Calculated properties

[LDA] Mo2VReTe8 (Imm2), neutral Mo interstitial, 24-atom cell, from the pure elements (remark: doubtful: it includes the strain energy of another functional's geometry): ΔE_f = 1.47 eV
[SevenNet-l3i5+D3(BJ) (machine-learned potential)] InGaB2N4 (I-42m, No. 121), point defect Ga(In) (q = 0), 72-atom cell, from the pure elements: ΔE_f = -2.40 eV
[SG4] GeGa4Se7 (Pc, No. 7), point defect V(Se) (q = 0) (site 6 of 7), 48-atom cell, from the pure elements (remark: doubtful: it includes the strain energy of another functional's geometry): ΔE_f = 1.86 eV
[r2SCAN+D3(BJ)-ATM] Cd4SnS5 (I4/mmm), neutral Cd vacancy (site 1 of 2), 50-atom cell, from the pure elements: ΔE_f = 0.69 eV
[OFR2] LaYO3 (P-6m2), neutral Y-on-La antisite, 45-atom cell, from the pure elements (remark: doubtful: it includes the strain energy of another functional's geometry): ΔE_f = -0.18 eV
[LDA] Ni2CuAl2 (R3m), neutral Ni-on-Cu antisite, 35-atom cell, from the pure elements (remark: doubtful: it includes the strain energy of another functional's geometry): ΔE_f = -0.16 eV
[PBEsol] RbAg3Br6 (P1, No. 1), point defect V(Ag) (q = 0) (site 1 of 3), 30-atom cell, from the pure elements: ΔE_f = 1.16 eV
[HSE06] SnGe7 (Pm, No. 6), point defect V(Ge) (q = 0) (site 11 of 14), 32-atom cell, Ge-rich (remark: doubtful: it includes the strain energy of another functional's geometry): ΔE_f = 2.23 eV